When CH3CCH(a) → CH2CCH(a) + H(a) on the Mo(111) facet is calculated with harmonic transition-state theory on RPBE//rev-vdW-DF2, the log10 of the rate constant of the forward reaction in s⁻¹ at 200 °C is 8.3, the log10 of the rate constant of the forward reaction in s⁻¹ at 300 °C is 9.0, the log10 of the rate constant of the forward reaction in s⁻¹ at 400 °C is 9.6, the log10 of the reverse rate coefficient in s⁻¹ per surface site at 300 °C, for unit coverages of the reacting species is 4.9 and the log10 γ at 300 °C, γ = reaction probability per gas-surface collision is 0.0.
We ran transition-state theory on ωB97M-V//r2SCAN+rVV10 on the reaction PH3(g) → PH2* + H* (dissociative adsorption) at two neighbouring atoms of a step's edge (bare Si and bare Si) on otherwise H-terminated 4H-SiC(000-1) with bilayer steps (2.62 nm² surface cell) (remark: r2SCAN+rVV10 missed its lab check on barriers; a barrierless path may exist; a spin crossing wasn't calculated; a structure isn't fully relaxed; its electronic state is in doubt) and found that its log10(rate/s⁻¹) per free site from the gas at 1 Torr, 1100 °C is 4.3, its log10(rate/s⁻¹) per free site from the gas at 1 Torr, 1350 °C is 4.1 and its log10(rate/s⁻¹) per free site from the gas at 1 Torr, 1600 °C is 4.0.
We ran CCSD(T)//ωB97X-D3(BJ) on the gas-phase dissociative electron attachment e⁻ + MoCpH → MoH + Cp⁻ (remark: not checked against measurements; some of this molecule's thresholds have a large triples correction; a ground state's spin is unsure) and found that its Eth (thermochemical, 0 K) is 1.43 eV.
We ran ωB97M-V//ωB97X-D3(BJ) on the gas-phase dissociative electron attachment e⁻ + MoCl3(OMe) → MoCl3⁻ + OCH3 (remark: not checked against measurements) and found that its Eth (thermochemical, 0 K) is 0.66 eV.